{"compound": "H/Si(110) at a coverage of one H on every top-layer Si atom", "system": "etch step (*Si)(*SiH)2SiF + HF(g) → (*Si)(*SiH)SiF2 + *SiH2 (HF breaking the Si-Si chain bond), 1.25 nm² cell", "method": "HSE06-D3(BJ)//r2SCAN+rVV10", "remark": "not checked against measurements", "adsorption energy before reaction (negative if bound) [eV]": -0.26, "reaction energy (from the separated reactants to the product) [eV]": -0.23}